Computed values

CrMoN2 (P3m1) was studied in LDA, where its heat of formation equals -0.87 eV/atom.